[PBEsol on r2SCAN+rVV10 geometries] perovskite CaTiO3 with 1 In_Ti and 1 Ta_Ti substitutions in 8 formula units, stress-free P1 cell, most stable ordering found, pseudocubic frame with a ≤ b ≤ c (remark: not checked against measurements): mean Born dynamical charge of calcium in the a direction = 2.41 e, site-averaged b-axis Born effective charge of calcium = 2.44 e, mean Ca Born charge Z* parallel to the c axis = 2.49 e, mean Born dynamical charge of titanium in the a direction = 6.48 e, site-averaged b-axis Born effective charge of titanium = 6.35 e, mean Ti Born charge Z* parallel to the c axis = 6.38 e
[PBEsol on r2SCAN+rVV10 geometries] Ruddlesden-Popper form of Ca4Ti3O10, (001) film at +2% biaxial strain, space group Pc, the ideal Ruddlesden-Popper cell's axes a ≤ b (remark: not checked against measurements; the Ruddlesden-Popper cell can't hold tilts that may lower it): mean Born dynamical charge of calcium in the a direction = 2.42 e, site-averaged b-axis Born effective charge of calcium = 2.42 e, mean Ca Born charge Z* parallel to the c axis = 2.56 e, mean Born dynamical charge of titanium in the a direction = 6.21 e, site-averaged b-axis Born effective charge of titanium = 6.21 e, mean Ti Born charge Z* parallel to the c axis = 5.99 e